First-principles data

| compound | case | method | remark | result |
|---|---|---|---|---|
| supported Sb_4 cluster on bare MgO(100) | lowest form found, unreacted with the surface | r2SCAN+rVV10 | this method missed its lab check | energy per atom to break the cluster up completely into isolated adatoms on the surface 1.77 eV; detachment energy of one atom to an isolated adatom 2.70 eV; binding energy per atom relative to free atoms (positive = bound) 2.45 eV; energy to split into supported clusters of 2 and 2 atoms 2.69 eV |
| supported Re_5 cluster on bare GaN(101̄0) | lowest form found, unreacted with the surface | rev-vdW-DF2 | the same calculation in r2SCAN+rVV10 missed its lab check; a larger cell may hold a lower, longer shape; rests on an intact structure that is metastable against reacting with the surface | energy per atom to break the cluster up completely into isolated adatoms on the surface 1.78 eV; detachment energy of one atom to an isolated adatom 2.45 eV; energy to split into supported clusters of 3 and 2 atoms 2.90 eV |
| a 4-atom Re cluster on Al(111) | lowest form found, including any reaction with the surface | PBEsol | the same calculation in r2SCAN+rVV10 missed its lab check; includes a reaction with the surface | energy per atom to break the cluster up completely into isolated adatoms on the surface 2.63 eV; energy per atom relative to the bulk metal 1.07 eV; binding energy per atom relative to free atoms (positive = bound) 7.72 eV |
| 4-atom bismuth cluster on the bare (0001) face of β-Si₃N₄ | lowest form found, unreacted with the surface | HSE06+D3(BJ)//r2SCAN+rVV10 | the same calculation in r2SCAN+rVV10 missed its lab check; the surface is metastable, as it has a lower form | energy per atom to break the cluster up completely into isolated adatoms on the surface 0.89 eV; binding energy per atom relative to free atoms (positive = bound) 3.93 eV; energy to split into supported clusters of 2 and 2 atoms 0.87 eV |
| supported Re_4 cluster on bare RuAl(110) | lowest form found, unreacted with the surface | PBEsol | the same calculation in r2SCAN+rVV10 missed its lab check | energy per atom to break the cluster up completely into isolated adatoms on the surface 0.72 eV; detachment energy of one atom to an isolated adatom 1.72 eV; energy per atom relative to the bulk metal 1.55 eV; binding energy per atom relative to free atoms (positive = bound) 7.24 eV; energy to split into supported clusters of 2 and 2 atoms 1.48 eV |
| cluster of 2 Sn atoms on a WS₂ monolayer | lowest form found, unreacted with the surface | r2SCAN+rVV10 | this method missed its lab check | energy per atom to break the cluster up completely into isolated adatoms on the surface 0.82 eV; detachment energy of one atom to an isolated adatom 1.63 eV; binding energy per atom relative to free atoms (positive = bound) 1.83 eV |
| 4-atom Mg nucleus on an Ag(111) substrate | lowest form found, unreacted with the surface | RPBE | the same calculation in r2SCAN+rVV10 missed its lab check | energy per atom to break the cluster up completely into isolated adatoms on the surface 0.18 eV; detachment energy of one atom to an isolated adatom 0.21 eV; energy per atom relative to the bulk metal 0.26 eV; binding energy per atom relative to free atoms (positive = bound) 1.07 eV; energy to split into supported clusters of 2 and 2 atoms 0.44 eV |
| supported Sb_6 cluster on 1L HfS₂ (1T polytype) | lowest form found, unreacted with the surface | rev-vdW-DF2 | the same calculation in r2SCAN+rVV10 missed its lab check | energy per atom to break the cluster up completely into isolated adatoms on the surface 1.73 eV; detachment energy of one atom to an isolated adatom 1.65 eV; binding energy per atom relative to free atoms (positive = bound) 2.52 eV; energy to split into supported clusters of 4 and 2 atoms 1.16 eV; energy to split into supported clusters of 3 and 3 atoms 1.19 eV |
| supported Ta_2 cluster on 1L PtSe₂ (1T polytype) | lowest form found, including any reaction with the surface | rev-vdW-DF2 | the same calculation in r2SCAN+rVV10 missed its lab check; an atom lies within the surface; it reacts with the surface, and a lower structure may well be missing | energy per atom to break the cluster up completely into isolated adatoms on the surface 0.43 eV |
| a 6-atom Ru cluster on bare rutile TiO2(110) | lowest form found, unreacted with the surface | r2SCAN+rVV10 | this method missed its lab check; the intact adatom is only metastable; depends on the slab's thickness | energy per atom to break the cluster up completely into isolated adatoms on the surface 1.87 eV; detachment energy of one atom to an isolated adatom 2.87 eV |
| a 5-atom W cluster on bare monoclinic ZrO2(-111) | lowest form found, unreacted with the surface | rev-vdW-DF2 | the same calculation in r2SCAN+rVV10 missed its lab check; rests on an intact structure that is metastable against reacting with the surface | energy per atom to break the cluster up completely into isolated adatoms on the surface 2.85 eV; detachment energy of one atom to an isolated adatom 3.80 eV; energy per atom relative to the bulk metal 2.79 eV; binding energy per atom relative to free atoms (positive = bound) 5.95 eV; energy to split into supported clusters of 3 and 2 atoms 4.64 eV |
| a 2-atom Co cluster on bare wurtzite ZnO(10-10) | lowest form found, unreacted with the surface | rev-vdW-DF2 | the same calculation in r2SCAN+rVV10 missed its lab check; rests on an intact structure that is metastable against reacting with the surface | energy per atom to break the cluster up completely into isolated adatoms on the surface 0.53 eV; detachment energy of one atom to an isolated adatom 1.05 eV; energy per atom relative to the bulk metal 2.06 eV; binding energy per atom relative to free atoms (positive = bound) 3.11 eV |